CoNi2Si6 (space group C2/m), Ga dopant on a Si site (4-fold site), substitution level 1/24
functional: PBEsol
electronic density of states near the Fermi level (within about 0.4 eV): 0.180 states/eV per atom